DFT results

silicon (Si), defect pair of oxygen in an interstitial position and fluorine in an interstitial position (O$_{\mathrm{i}}$–F$_{\mathrm{i}}$), charge 0, spin 1/2, about Cs symmetry, nucleus: Si with 4 Si at 2.31 to 2.36 Å, 2.31 Å from the atom with the most spin, mean of 2 alike by DD-PBE0 on HSE06 geometries (remark: this charge is never the stable one; the isotropic part lacks core polarization) => ²⁹Si Fermi contact term -39.4 MHz, A$_{dip}$(²⁹Si) (A∥ = A$_{iso}$ + 2A_dip) -0.38 MHz